Simulation summary

- Ni-substituting Co at the [001] symmetric tilt Σ5 (310) grain boundary in CsCl-type NiAl, Γ = 1/0.78 atoms/nm²: RPBE (remark: not checked against measurements) segregation energy at the most stable site, relative to a substitutional site in bulk NiAl (negative = favorable segregation) 0.02 eV